First-principles data

Crystal & Symmetry & System & Functional & Remark & Result \\
\hline
monoclinic ZrO$_2$ & P2$_1$/c & complex of Al at the Zr position and an O vacancy, minimum-energy configuration at every charge state & r2SCAN & the supercell may bias an open shell's anisotropy; not checked against measurements & slope of the formation energy with tensile biaxial strain in the (001) plane (charge 0) 111 meV/%; slope of the formation energy with tensile strain under uniaxial stress along [100] (charge 0) 1 meV/% \\
MgO (magnesium oxide) & Fm-3m & complex of N at the O position and a Mg vacancy, minimum-energy configuration at every charge state & HSE06 & the supercell may bias an open shell's anisotropy; not checked against measurements & slope of the formation energy with tensile biaxial strain in the (001) plane (charge -1, Fermi level at the valence band top, minimum over orientations) -111 meV/%; slope of the formation energy with tensile biaxial strain in the (001) plane (charge -1, Fermi level at the valence band top, maximum over orientations) -53 meV/%; slope of the formation energy with tensile strain under uniaxial stress along [110] (charge -1, Fermi level at the valence band top, minimum over orientations) -90 meV/%; slope of the formation energy with tensile strain under uniaxial stress along [110] (charge -1, Fermi level at the valence band top, maximum over orientations) -16 meV/% \\